DFT results

Y4Pt (space group I4/m) | r²SCAN | energy of formation -0.53 eV per atom
Y2MnIr2 (space group Immm) | r²SCAN | energy of formation -0.79 eV per atom
K3CuPd2F9 (space group C2/m, #12) | r²SCAN+U | energy of formation -2.22 eV per atom
Li4Mn3Ti3Sn2O16 (space group Cm) | r²SCAN+U | energy of formation -2.49 eV per atom
Rh5Ir (space group P4/mmm) | r²SCAN | energy of formation -0.01 eV per atom
RhPt4B3 (space group Cc, #9) | r²SCAN | energy of formation -0.26 eV per atom
Mg2ZrRh2 (space group Cmmm, #65) | r²SCAN | energy of formation -0.59 eV per atom
Fr2MgH4 (space group I4/mmm, #139) | r²SCAN | energy of formation -0.27 eV per atom